First-principles data

RPBE ΔSCF on r²SCAN+rVV10 geometries run on bare cubic TaN(100), distorted, surface Ta atom (bonded to 5 N, and to C of the adsorbate; 0.6 Å below the adsorbate-free surface's top heavy atom) beside intact adsorbed pyridine, coverage 0.65 per nm² (remark: its lab check passed, but had no case like this; the thin slab distorts; the surface is metastable, as it has a lower form; the slab is probably too thin, so it may be 0.4 eV off; its calibration, in a metal, may not carry over) finished: Ta 4f7/2 core-level binding energy relative to E_F (calibrated against one experimental peak) = 23.73 eV
scalar-relativistic MP2 run on two-atom system of uncharged Sc and As in free space, collision treated classically, repulsive wall only, lowest state found, as a function of relative translational energy (remark: not checked against measurements; less sure, as one determinant describes the pair poorly) finished: momentum-transfer cross section at 100 eV = 3.88 Å², momentum-transfer cross section at 300 eV = 2.31 Å², momentum-transfer cross section at 1000 eV = 1.14 Å², momentum-transfer cross section at 3000 eV = 0.568 Å²
r²SCAN+rVV10//rev-vdW-DF2 run on reaction Ir(MeCp)(cod)* → Ir(cyclo[CCH2CH2CHCHCH2CH2CH])(MeCp)* + H* on Ir(111) precovered with 1.2 (MeCp) per nm², 1.61 nm² cell, cod: 1,5-cyclooctadiene (remark: the same calculation in rev-vdW-DF2 missed its lab check on clean surfaces' barriers; the barrier may be too high, as the path starts above the reactants' lowest state; any barrier to entering the layer is left out) finished: apparent activation energy relative to the gas-phase reactant = -0.87 eV
harmonic transition-state theory on rev-vdW-DF2 run on reaction Al(CH3CH(CH2)CH3)2(CH2CHCH2)* → Al(CH3CH(CH2)CH3)(CH2CHCH2)* + CH3CH(CH2)CH3* on Al/Ni-terminated NiAl(110) (remark: this method missed its lab check on barriers; the barrier may be far too high, as the path may not begin at the reactant's lowest pose) finished: lg(k_fwd/s⁻¹) at 200 °C = 8.6, lg(k_fwd/s⁻¹) at 300 °C = 9.3, lg(k_fwd/s⁻¹) at 400 °C = 9.8, log10 of the reverse rate constant in s⁻¹ at 300 °C, per site at unit coverages = 8.3, log10 of the fraction of gas-phase collisions with the surface that lead to reaction at 300 °C = 0.0